Computed values

With r2SCAN+D3(BJ), we obtain for a two-dimensional (2D) nanosheet of tin mercury selenide SnHgSe₂ (two layers, parallel, Se over a hollow) (remark: doubtful) a valence band maximum below the vacuum level of 4.24 eV.

With r2SCAN+D3(BJ), we obtain for a two-dimensional (2D) nanosheet of PbZnSeTe (two layers, parallel, Se over Zn) (remark: doubtful) a valence band maximum below the vacuum level of 5.58 eV.

With r2SCAN+rVV10, we obtain for a two-dimensional (2D) nanosheet of Po₃Bi₂ a valence band maximum below the vacuum level of 5.10 eV.

Calculations on a two-dimensional (2D) nanosheet of ordered AgBr₀.₅I₀.₅ (two layers, turned 180°, I over a hollow) with rev-vdW-DF2 (remark: doubtful) yield a valence band maximum below the vacuum level of 6.24 eV.

With rVV10, we obtain for a two-dimensional (2D) nanosheet of VSe₂H a valence band maximum below the vacuum level of 5.90 eV.

With HSE06@PBE, we obtain for a sheet of WSTe (remark: doubtful) a valence band maximum below the vacuum level of 4.53 eV.

Calculations on a two-dimensional (2D) nanosheet of CaMgSbI (two layers, parallel, I over Sb) with HSEsol yield a valence band maximum below the vacuum level of 5.62 eV.

Calculations on a two-dimensional (2D) nanosheet of LuOBr (two layers, turned 180°, Br over O) with r2SCAN+D4 yield a valence band maximum below the vacuum level of 7.43 eV.

Calculations on a sheet of PbAt2 (two layers, turned 180°, At over At) with HSE12 yield a valence band maximum below the vacuum level of 6.37 eV.

Calculations on a two-dimensional (2D) nanosheet of Po₂Bi₂S (two layers, parallel, Po over Po) with HSE12 yield a valence band maximum below the vacuum level of 5.19 eV.

Calculations on a two-dimensional (2D) nanosheet of SrH₂S₂ (two layers, parallel, H over Sr) with HSE06+D3 yield a valence band maximum below the vacuum level of 5.97 eV.

Calculations on a two-dimensional (2D) nanosheet of ordered InSe₀.₅S₀.₅ (two layers, parallel, S over In) with rev-vdW-DF2 (remark: doubtful) yield a valence band maximum below the vacuum level of 5.84 eV.